Simulation summary

According to r2SCAN+rVV10, tetragonal ordered K₃OI₀.₅Br₀.₅ in P4/mmm, No. 123 has a rms displacement at 298 K (K, c) of 0.182 Å, a rms displacement at 298 K (K, perpendicular to c) of 0.183 Å, a rms displacement at 298 K (O, c) of 0.116 Å, a rms displacement at 298 K (O, perpendicular to c) of 0.116 Å, a rms displacement at 298 K (I, c) of 0.150 Å and a rms displacement at 298 K (I, perpendicular to c) of 0.145 Å. At the r2SCAN level, tetragonal Bi1 Hf2 In1 Ni2 in I4̄2d, No. 122 shows a rms displacement at 298 K (Hf, c) of 0.066 Å, a rms displacement at 298 K (Hf, perpendicular to c) of 0.066 Å, a rms displacement at 298 K (Ni, c) of 0.069 Å, a rms displacement at 298 K (Ni, perpendicular to c) of 0.069 Å, a rms displacement at 298 K (In, c) of 0.067 Å and a rms displacement at 298 K (In, perpendicular to c) of 0.070 Å. At the r2SCAN+U level, rutile MnO₂ shows a rms displacement at 298 K (Mn, c) of 0.046 Å, a rms displacement at 298 K (Mn, perpendicular to c) of 0.049 Å, a rms displacement at 298 K (O, c) of 0.057 Å and a rms displacement at 298 K (O, perpendicular to c) of 0.069 Å. According to r2SCAN, tetragonal Al2 B2 F2 O6 Sn1 in I4₁/amd, No. 141 has a rms displacement at 298 K (O, c) of 0.092 Å, a rms displacement at 298 K (O, perpendicular to c) of 0.082 Å, a rms displacement at 298 K (F, c) of 0.093 Å and a rms displacement at 298 K (F, perpendicular to c) of 0.090 Å.